DFT results

| compound | case | functional | VBM depth below vacuum [eV] |
|---|---|---|---|
| WS2 | sheet, +3.2% uniaxial strain in its plane, at right angles to a shortest lattice vector, other dimensions held | DFT-PBEsol | 5.72 |
| Hf1 S4 Sn1 | 2D slab, lattice fixed to that of TiSnS4 | DFT-PBE | 6.35 |
| gallium telluride | 2D slab, ε_yy = +3%, other strain components zero, y in-plane and ⊥ shortest lattice vector | DFT-HSE06 | 5.67 |
| platinum ditelluride | 2D slab | DFT-PBE | 4.24 |